r2SCAN gives an O atom (bonded to 2 In and 2 Ga; 2.66 Å from the defect) at an O vacancy holding two H (charge 0; as two H on metals; the missing O was bonded to 3 In and 1 Zn; nearest metals In at 2.1 Å, In at 2.3 Å, Zn at 2.3 Å, In at 2.4 Å and Zn at 2.9 Å) in amorphous InGaZnO4 (remark: not checked against measurements; a learned potential made the glass; includes a lasting rearrangement of the glass; with the core hole its sign may differ) an initial-state O 1s binding energy relative to the average for oxygen in the defect-free film of 0.24 eV and an initial-state contribution to the O 1s binding energy shift, referenced to the same atom with no defect present of 0.26 eV.